Calculations on the N$_{\mathrm{O}}$–Al$_{\mathrm{Y}}$ pair in bixbyite Y$_{2}$O$_{3}$ (in its lowest form at each charge) with HSE06 hybrid DFT (remark: not checked against measurements) yield a relaxation volume (charge -1, Fermi level at the valence band top) of -9.6 Å³, a relaxation volume (charge -1, Fermi level at the conduction band bottom) of -14.3 Å³, a slope of the formation energy with tensile biaxial strain in the (001) plane (charge -1, Fermi level at the valence band top, minimum over orientations) of 57 meV/%, a slope of the formation energy with tensile biaxial strain in the (001) plane (charge -1, Fermi level at the valence band top, maximum over orientations) of 109 meV/%, a slope of the formation energy with tensile strain under uniaxial stress along [110] (charge -1, Fermi level at the valence band top, minimum over orientations) of 2 meV/% and a slope of the formation energy with tensile strain under uniaxial stress along [110] (charge -1, Fermi level at the valence band top, maximum over orientations) of 48 meV/%.
Calculations on the Vac$_{\mathrm{In}}$–Hf$_{\mathrm{In}}$ pair in bixbyite In$_{2}$O$_{3}$ (in its lowest form at each charge) with HSE06 hybrid DFT (remark: not checked against measurements) yield a relaxation volume (charge -2, Fermi level at the valence band top) of 5.2 Å³, a relaxation volume (charge -2, Fermi level at the conduction band bottom) of -6.7 Å³, a slope of the formation energy with tensile biaxial strain in the (001) plane (charge -2, Fermi level at the valence band top, minimum over orientations) of -77 meV/%, a slope of the formation energy with tensile biaxial strain in the (001) plane (charge -2, Fermi level at the valence band top, maximum over orientations) of -44 meV/%, a slope of the formation energy with tensile strain under uniaxial stress along [110] (charge -2, Fermi level at the valence band top, minimum over orientations) of -45 meV/% and a slope of the formation energy with tensile strain under uniaxial stress along [110] (charge -2, Fermi level at the valence band top, maximum over orientations) of 11 meV/%.